Calculated properties

Calculations on Cs2HfTe3 [P21/c] with r2SCAN+rVV10 yield a ΔH$_f$ of -1.23 eV atom⁻¹.

With r2SCAN+rVV10, we obtain for NaLi4Cu5Te5 [I-4] a net magnetic moment μ of 0.00 μB/atom.

Calculations on a neutral Cd vacancy in CdZnGe2As4 [I-4] with DFT-r2SCAN yield a total magnetic moment change ΔM upon vacancy formation of 0.00 Bohr magnetons.

Calculations on CoScTe [F-43m] with rev-vdW-DF2 yield a calculated E$_g$^dir of 1.23 eV.

Calculations on MgHfBr$_6$ [P$\bar{3}$1c, no. 163] with DFT-HSE06 yield a calculated band gap of 4.30 eV.

With DFT-r2SCAN, we obtain for Hf$_4$CN [P$\bar{3}$m1, no. 164] (remark: the magnetic order is undecided) a largest atomic magnetic moment of 0.04 Bohr magnetons, a net magnetization of 0.07 T and an absolute spin polarisation at the Fermi level of 1 %.

With DFT-r2SCAN, we obtain for Tl$_2$Ag$_7$Zn$_{16}$Al$_7$Te$_{32}$ [Cm, no. 8] a net magnetic moment μ of 0.00 μB/atom.

With r2SCAN+rVV10, we obtain for defect chalcopyrite HgAl$_2$S$_4$ a volumetric mass density of 4.07 g/cm^3, a decomposition energy ΔE$_d$ (compound minus competing phases) of -17 meV per atom and a cohesive energy of the solid of 3.92 eV atom⁻¹. Experiment gives it a density of 4.11 g/cm³ (tetragonal, chalcopyrite type, X-ray density).

Calculations on Na$_3$Al$_3$Sb$_4$ [I$\bar{4}$3d, no. 220] with r2SCAN+rVV10 yield a net magnetic moment μ of 0.00 μB/atom.

With DFT-r2SCAN, we obtain for RuSeS (110) [P2$_1$3, no. 198] a surface energy of 1.42 J/m².

Calculations on YHfAg$_6$ [P4mm, no. 99] with DFT-r2SCAN yield a ΔH$_f$ of -0.07 eV atom⁻¹.

Calculations on C15 ScCo$_2$ (210) with DFT-r2SCAN yield an electron work function of 3.76 eV.

With DFT-r2SCAN, we obtain for Ni$_4$Pt$_4$Cu$_3$In$_4$Sn$_4$ [Amm2, no. 38] a calculated band gap of 0.00 eV.

Calculations on Hf$_2$Nb$_3$CuSi$_3$ [Pnma, no. 62] with DFT-r2SCAN yield a ΔH$_f$ of -0.68 eV atom⁻¹.

Calculations on Sc2Ti3Si4 [Pnma] with DFT (LDA) yield a volume of 15.6 A^3/atom.

With DFT-r2SCAN, we obtain for Ta3AsS6 [P63] a ΔH$_f$ of -0.99 eV atom⁻¹.

With DFT-r2SCAN, we obtain for Li$_5$NbO$_5$ [C2/m, no. 12] a net magnetic moment μ of 0.00 μB/atom.

With DFT-r2SCAN, we obtain for the (10-10) surface of Cu2GeO3 [P63/mmc] a surface energy of 0.17 J/m².

Calculations on ScTi$_6$C$_3$O$_6$ (0001) [P$\bar{3}$1m, no. 162] with DFT-r2SCAN yield an electron work function of 2.23 eV.

Calculations on RbNaGe$_2$O$_5$ [P2$_1$, no. 4] with DFT-HSE06 yield a calculated E$_g$^dir of 4.92 eV, a calculated electronic band gap E$_g$ with SOC included of 4.92 eV, a volumetric mass density of 3.68 g/cm^3 and a decomposition energy ΔE$_d$ (compound minus competing phases) of 11 meV per atom.

Calculations on Ta$_2$Sb$_3$Se$_2$S$_2$ [P$\bar{1}$, no. 2] with r2SCAN+D4 yield a volumetric mass density of 6.95 g/cm^3, a decomposition energy ΔE$_d$ (compound minus competing phases) of 36 meV per atom and a N(E$_F$) of 0.27 per eV per atom.

With LAK, we obtain for Sc2NbN3 [I4/mmm] a volume of 11.3 A^3/atom.

With r2SCAN+rVV10, we obtain for SrPb$_2$S$_3$ [Immm, no. 71] a volume of 26.6 A^3/atom.

With r2SCAN+U, we obtain for CrMoO$_3$ [R$\bar{3}$, no. 148] a shear modulus G of 90 GPa and a tensile modulus of 236 GPa.